Within LDA on r2SCAN+rVV10 geometries, La dopant on the Hf site at the 180° (010) domain wall in orthorhombic Pca2_1 HfO2 (with the tetragonal pattern reversed and the polar layers in register, which is locally Pbca, at -2% biaxial strain across the polar axis, charge -1, defect at (0, 0, 0) of the non-polar parent's cell, one defect per 52 Å² of wall, wall moving with oxygen crossing the cation plane) (remark: not checked against measurements) is found to have a domain-wall motion barrier without the defect, for the same wall area of 0.775 eV.

Within LDA on r2SCAN+rVV10 geometries, Ce-for-Zn substitution at the (21-30) 180° domain wall of wurtzite-structure ZnO (stepped IDB* (a kink each 2½ cells), propagating through movement of those kinks, net defect charge +2, one defect in each 89 Å² of wall) (remark: not checked against measurements) is found to have a domain-wall motion barrier without the defect, for the same wall area of 0.524 eV.

Within LDA on r2SCAN+rVV10 geometries, a proton bound to oxygen at the 180-degree domain wall on (110) in polar orthorhombic (Pca21) Hf0.5Zr0.5O2 (tetragonal pattern reversed, polar layers in registry, cation order in alternating planes along c, q = +1, defect at (0.25, 0.75, 0.25) in fractional coordinates of the non-polar parent cell, CN = 3 O site, 74 Å² of wall per defect, O goes through the cation plane during motion) (remark: not checked against measurements; depends on the cell's width) is found to have a domain-wall motion barrier without the defect, for the same wall area of 0.257 eV.

Within PBEsol on r2SCAN+rVV10 geometries, Ce dopant on the Hf site at the 180° (010) domain wall in orthorhombic Pca2_1 Hf0.5Zr0.5O2 (tetragonal pattern preserved, polar layers aligned, layered cation ordering alternating along c, charge state 0, defect at (0, 0, 0) in the nonpolar parent cell, one defect per 53 Å² of wall area, wall motion with O remaining inside its cation tetrahedron) (remark: not checked against measurements) is found to have a domain-wall motion barrier without the defect, for the same wall area of 0.127 eV.

Within r2SCAN+rVV10, Zr in place of Zn at the 180° domain wall on (21-30) in wurtzite ZnO (an IDB* with a kink every 2½ cells, whose step moves those kinks, charge +2, one defect per 89 Å² of wall) (remark: not checked against measurements) is found to have a domain-wall motion barrier without the defect, for the same wall area of 0.491 eV.

Within PBEsol on r2SCAN+rVV10 geometries, N dopant on the O site at the 180° (010) domain wall in orthorhombic Pca2_1 ZrO2 (tetragonal mode preserved across the wall, polar layers in registry, charge state -1, defect at (0.25, 0.25, 0.25) in the nonpolar parent cell, 4-fold coordinated O site, one defect per 54 Å² of wall, wall motion with O remaining inside its cation tetrahedron) (remark: not checked against measurements) is found to have a domain-wall motion barrier without the defect, for the same wall area of 0.098 eV.

an Al_Zr + V_O complex at the (010)-plane 180° domain wall in Pca2₁ orthorhombic ZrO2 (tetragonal order retained and polar layers in registry across the DW, defect charge +1, sites (0, 0, 0) and (0.25, -0.25, -0.25) of the nonpolar reference cell, O site coordination 3, 1 pair/54 Å² of DW, DW propagation by intra-tetrahedral O displacement) was studied in r2SCAN+rVV10 (remark: not checked against measurements), where its domain-wall motion barrier without the defect, for the same wall area equals 0.096 eV.